## vanadium niobium oxide VNbO4 (space group No. 15)
PBE0 results
computed HOMO-LUMO gap: 2.547 eV
maximum spin magnetic moment on a single atom: 1.597 Bohr magnetons

## Cd2HgSe3 (space group R3), In substituting for Cd (site 1 of 2), 1 in 8
SCAN+rVV10 results
computed HOMO-LUMO gap: 0.000 eV

## Cu2CdGeSe4 (space group No. 7), neutral antisite Cu on the Ge sublattice, 32-atom supercell
DFT-PBEsol results
computed HOMO-LUMO gap: 0.000 eV

## molybdenum ruthenium telluride Mo2RuTe4 (space group No. 1)
DFT-PBEsol results
computed HOMO-LUMO gap: 0.119 eV
computed maximum gap around the Fermi energy: 0.221 eV

## MgZn3O4 (space group Cc), Cu substituting for Zn (site 3 of 3), 1 in 12
DFT-HSE06 results
computed HOMO-LUMO gap: 2.912 eV
net μ_spin per cell: 1 Bohr magnetons
maximum spin magnetic moment on a single atom: 0.780 Bohr magnetons

## indium bismuth telluride In4BiTe2 (space group No. 141), Te-site P, site fraction 1/8
DFT-PBEsol results
computed HOMO-LUMO gap: 0.000 eV

## In3Ga3B2As8 (space group No. 6), In-site Cd (site 2 of 3), site fraction 1/6
DFT-PBEsol results
computed HOMO-LUMO gap: 0.000 eV

## HfZrTiPd4As4 (space group P1), neutral Pd vacancy (site 4 of 4), 33-atom cell
DFT-r2SCAN results
computed HOMO-LUMO gap: 0.000 eV